SnTi2ZrSe8 (No. 12) by r2SCAN+D3(BJ) -> mean layer spacing 6.079 Å
pyrite-type lead(IV) oxide(001), 8.1-Å-thick slab by HSE06 -> ionization potential (IP) 8.5 eV
ZnHg2MgTe4 (No. 160) by HSEsol -> theoretical widest gap in the density of states around EF 0.648 eV, theoretical HOMO-LUMO energy gap ΔEHL 0.648 eV
Al4NiPt3 (No. 123) by PBEsol+DMFT -> theoretical bandgap 0.0 eV
CuBa2O4 (No. 69) by PBEsol -> electronic density of states near the Fermi level (within about 0.4 eV) 0.653 states/eV per atom
NbBaP2O8 (No. 12), O_i^0 defect, 36-atom cell, chemical potentials of the pure elements by HSE06 (remark: doubtful: it includes the strain energy of another functional's geometry) -> energy of formation -2.9 eV
CoRhMnTi(110) (No. 216), 4.2-Å-thick slab by BEEF-vdW (remark: doubtful: it includes the strain energy of another functional's geometry) -> E_surf 2.0 J/m²
NiAs-type scandium monotelluride(11-20), 6.1-Å-thick slab by PBEsol -> electronic density of states near the Fermi level (within about 0.2 eV) 0.823 states/eV per atom
ordered Ta0.5Nb0.5Mo (No. 123), Zr_Ta defect, site fraction 1/8 by PBEsol -> electronic density of states near the Fermi level (within about 0.4 eV) 0.712 states/eV per atom
HfWTi2C4 (R-3m) by r2SCAN+SOC -> electronic density of states near the Fermi level (within about 0.4 eV) 0.258 states/eV per atom
MgAgZn2 (I-4m2), (100) surface, 6.1 Å film by MGGAC -> electronic density of states near the Fermi level (within about 0.2 eV) 0.350 states/eV per atom
In6Ir (No. 123) by PBEsol -> electronic density of states near the Fermi level (within about 0.4 eV) 0.463 states/eV per atom
In4SeS3, sheet by r2SCAN -> harmonic mean of the directional hole effective masses 4.008 m_e
CrBr2 (chromium dibromide) (No. 136), (001) facet, 3.7-Å-thick slab by vdW-DF2 -> theoretical bandgap 0.3 eV
Sr2MnZnO2S2 (Cm), neutral Zn vacancy, 32-atom cell by PBE0-1/3 -> theoretical HOMO-LUMO energy gap ΔEHL 1.649 eV, total spin moment per cell 0.000 μ_B, maximum local spin moment 4.417 μ_B
Al2BAs3 (No. 119), V_B^0 defect, 30 atoms/cell by HSE06 -> theoretical widest gap in the density of states around EF 1.468 eV, theoretical HOMO-LUMO energy gap ΔEHL 0.000 eV
LiBaInCl6 (P312), (11-20) surface, 9.9 Å film by r2SCAN+SOC -> EA 3.8 eV
PtNiMg4S8 (No. 12) by MACE-MPA-0 (machine-learned potential) -> bulk modulus K 57 GPa
RhIr3, (0001) surface slab, thickness ~11 Å, Zn replacing the outermost Ir atoms by PBEsol -> ⟨dNN⟩ 2.679 Å, vertical height h between the lowest and highest atoms 8.817 Å, nearest-neighbor distance between a substituted site and the rest of the film 2.688 Å
ZnMg3SeS2Te (No. 25) by B1WC (remark: doubtful: it includes the strain energy of another functional's geometry) -> ΔE_mix vs. Pmm2 Mg3ZnSe3Te and Pmm2 Mg3ZnS3Te 9.428 meV/atom
CuNb4Si (No. 124) by optB86b-vdW -> electronic density of states near the Fermi level (within about 0.4 eV) 0.898 states/eV per atom
AuSr2N(11-20) (No. 160), 7.6-Å-thick slab by PET-OMat-S (machine-learned potential) (remark: doubtful) -> E_surf 0.5 J/m²
TiNi6Ge (P4/mmm), neutral Ge vacancy, 32-atom cell by PBEsol -> electronic density of states near the Fermi level (within about 0.4 eV) 0.848 states/eV per atom
GaZnNO(010) (No. 26), 11.2-Å-thick slab by PBEsol -> theoretical bandgap 1.2 eV